| Crystal | Symmetry | Case | Functional | Remark | Initial-state chemical shift of the nitrogen 1s binding energy for one atom 1.2 Å from the centre of the defect, referenced to the perfect lattice [eV] | Initial-state chemical shift of the nitrogen 1s binding energy for one atom 1.8 Å from the centre of the defect, referenced to the perfect lattice [eV] | Nitrogen 1s initial-state chemical shift in binding energy, referenced to the perfect lattice and averaged over the 2 atoms in the lower-valued of 2 distinct sets lying 2.5 Å from the centre of the defect [eV] | Average initial-state N 1s core-level shift (CLS, binding-energy scale) from pristine bulk for 2 atoms in the shell 2.5 Å from the defect center, higher in value of the shell's 2 environments [eV] | Initial-state Si 2p core-level binding-energy shift relative to the perfect crystal, averaged over 2 atoms 3.0 Å from the defect center [eV] | Initial-state Si 2p core-level binding-energy shift relative to the perfect crystal, averaged over 2 atoms 3.1 Å from the defect center [eV] |
|---|---|---|---|---|---|---|---|---|---|---|
| β-Si3N4 | P63/m | C on Si's site next to P on Si's site, charge +1 | r2SCAN | such values missed their lab check | -0.59 | 2.05 | 1.07 | 1.88 | 0.73 | 0.89 |